DFT results

Task: estimate the GGA-PBE result for NiPd₃Pt₂Si₃ (space group Amm2).
Answer: volume 14.1 Å³/atom

Q: What does r²SCAN give for GdScAl₂ (space group P4/mmm)?
A: The net moment is 0.00 μB/atom.